DFT results

Boltzmann equation in r2SCAN run on Rh2Ge in Pnma, temperature: 300 finished: mean width of the phonons, as a share of their frequency, at 300 K by the Boltzmann equation in r2SCAN = 2.31 %, share of the lattice thermal conductivity that is tunnelling between modes at 300 K by the Boltzmann equation in r2SCAN = 7.39 %